the Rh adatom on fcc Rh(311), in a larger cell of 165 sites, ideal cut
functional: RPBE
remark: the same calculation in r2SCAN missed its lab check
migration barrier (along [0-11]): 0.63 eV
migration barrier (across [0-11]): 1.33 eV

C54 titanium disilicide (#70), titanium-vacancy-assisted migration of titanium-site silver, path: the lowest for long-range travel along one line
functional: r2SCAN
remark: not checked against measurements
migration barrier: 4.33 eV

diffusion of the Sc vacancy in bulk Al3Sc
functional: rev-vdW-DF2
remark: the same calculation in r2SCAN missed its lab check
migration barrier: 3.38 eV

diffusion of the interstitial O in bulk CsCl-type NiAl
functional: r2SCAN
remark: not checked against measurements
migration barrier: 0.06 eV

vacant Al site on the (103) surface of tetragonal D0_22 Al3Nb with Al termination, unreconstructed, termination with the lowest surface energy
functional: RPBE
remark: the same calculation in r2SCAN missed its lab check on pure metals' adatoms; uses lower magnetic states in which it wasn't relaxed; this ideal face wouldn't be stable in equilibrium
migration barrier (along [010]): 0.76 eV
migration barrier (across [010]): 1.49 eV

diffusion of the interstitial H along the Σ5 (210)[001] symmetric tilt grain boundary in diamond-cubic Si, charge state -1
functional: DD-PBE0
remark: not checked against measurements; no finite-size charge correction
migration barrier (along [001]): 0.73 eV
migration barrier (along [1-20]): 0.95 eV
migration barrier in the easiest direction minus the bulk's: 0.31 eV

diffusion of the Al self-interstitial in bulk CsCl-type RuAl
functional: PBEsol
remark: not checked against measurements; the defect's lowest form includes an antisite, and might come apart; a path might leave an antisite behind
migration barrier: 0.33 eV

m-zirconium dioxide, zirconium-vacancy-assisted migration of zirconium-site tantalum, path: the lowest for long-range travel along one line, charge -3
functional: r2SCAN
remark: not checked against measurements
migration barrier: 3.26 eV

copper dialuminide (#140), tantalum diffusing by the vacancy mechanism, on the Al sublattice, in a pair with one Al vacancy
functional: PBEsol on r²SCAN geometries
remark: not checked against measurements; activation energies built on it missed their lab check
migration barrier (within the (110) plane): 1.41 eV
upper bound on the migration barrier (in all three dimensions): 3.09 eV
top of the highest hop in which the guest moves (above the lowest guest-vacancy pair): 1.41 eV

gallium(III) arsenide, Si_i migration, path: the lowest for long-range travel, charge +2
functional: r2SCAN
migration barrier: 1.01 eV

Al adatom on a D0_22-structured Al3Ta(101) slab terminated by Al atoms, unreconstructed, termination with the lowest surface energy
functional: r2SCAN
remark: this method missed its lab check on pure metals' adatoms; this ideal face wouldn't be stable in equilibrium
migration barrier (along [010]): 0.84 eV
migration barrier (across [010]): 1.34 eV

tantalum monocarbide (#225), Pt_i migration
functional: PBEsol on r²SCAN geometries
remark: not checked against measurements
migration barrier (in all three dimensions): 2.94 eV
solution energy at the highest saddle (against bulk Pt): 11.64 eV
energy of the true interstitial above the lowest form, where it takes a host atom's site: 1.05 eV
migration barrier as a true interstitial, never resting on a host atom's site: 1.94 eV

surface Si vacancy on Si-terminated RuSi(111) (CsCl structure), unreconstructed, termination with the lowest surface energy
functional: r2SCAN
remark: this method missed its lab check on pure metals' adatoms; this ideal face wouldn't be stable in equilibrium
migration barrier: 0.53 eV
activation energy of diffusion, formation plus migration (stoichiometric crystal at 300 °C): 2.27 eV

4H-silicon carbide, Ga_i migration, path: the lowest for long-range travel within one plane, charge +3
functional: r2SCAN
remark: not checked against measurements
migration barrier: 1.66 eV

TiAlN2 (#141), Ag_i migration, ordered alloy
functional: HSE06 on r²SCAN geometries
remark: not checked against measurements; a hybrid on so coarse a k-mesh is unreliable in a metal
migration barrier (in all three dimensions): 1.41 eV

CaF2-type cobalt disilicide, cobalt-vacancy-assisted migration of cobalt-site aluminum, path: the lowest for long-range travel
functional: r2SCAN
remark: not checked against measurements
migration barrier: 3.00 eV

the Al vacancy on Al/Cu-terminated C2/m CuAl(100), ideal cut, lowest-energy termination, cell with β = 125°
functional: PBEsol
remark: the same calculation in r2SCAN missed its lab check on pure metals' adatoms; its lowest form is Al vacancy plus Cu vacancy plus Cu adatom; this ideal face wouldn't be stable in equilibrium
migration barrier (along [0-10]): 0.86 eV
activation energy of diffusion, formation plus migration (along [0-10], stoichiometric crystal at 300 °C): 1.63 eV
migration barrier counted from the lowest metastable state on its path (along [0-10]): 0.79 eV
saddle-point energy relative to the unreconstructed defect (along [0-10]): 0.48 eV
migration barrier (across [0-10]): 1.88 eV
activation energy of diffusion, formation plus migration (across [0-10], stoichiometric crystal at 300 °C): 2.65 eV

Nb2N (P-31m), Co migration by the interstitial mechanism
functional: HSE06 on r²SCAN geometries
remark: not checked against measurements; a lower path may be missing; a hybrid on so coarse a k-mesh is unreliable in a metal
migration barrier (within the (001) plane): 1.02 eV

zinc(II) oxide, oxygen-vacancy-assisted migration of oxygen-site carbon, path: the lowest for long-range travel, charge 0
functional: HSE06
remark: not checked against measurements
migration barrier: 1.98 eV

tantalum disilicide (#180), cobalt diffusing by the vacancy mechanism, on the Si sublattice, in a pair with one Si vacancy
functional: PBEsol on r²SCAN geometries
remark: not checked against measurements; activation energies built on it missed their lab check
migration barrier (along [001]): 0.96 eV
upper bound on the migration barrier (in all three dimensions): 1.09 eV
top of the highest hop in which the guest moves (above the lowest guest-vacancy pair): 0.96 eV

Al vacancy on Al-terminated fluorite PtAl2(111), unreconstructed, termination with the lowest surface energy
functional: RPBE
remark: the same calculation in r2SCAN missed its lab check on pure metals' adatoms
migration barrier: 0.89 eV
activation energy of diffusion, formation plus migration (stoichiometric crystal at 300 °C): 1.74 eV

Si adatom on the Hf/Si-terminated (101) surface of CuAl2-type Hf2Si, unreconstructed, termination with the lowest surface energy
functional: RPBE
remark: the same calculation in r2SCAN missed its lab check on pure metals' adatoms; this ideal face wouldn't be stable in equilibrium
migration barrier (along [-1-11]): 2.33 eV
migration barrier (across [-1-11]): 2.55 eV

gallium(III) nitride, gallium-vacancy-assisted migration of gallium-site zirconium, path: the lowest for long-range travel, charge -2
functional: PBEsol
remark: not checked against measurements
migration barrier: 2.55 eV

diffusion of the Al self-interstitial along the metastable form of the coincidence interface of Al3Sc(111) with N-terminated wurtzite AlN(000-1), 4:13 coincidence cell, rotation angle 13.9°, AlN strained by 3.2% and 3.2%
functional: PBEsol
remark: the same calculation in r2SCAN missed its lab check; an idealized interface; may depend on the cell's width; the clean interface may be only metastable
migration barrier (along [10-1]): 1.65 eV
migration barrier (along [-12-1]): 1.65 eV
migration barrier in the easiest direction minus the bulk's: 1.61 eV
migration barrier in the easiest direction minus the bulk's, plus the segregation energy: -1.58 eV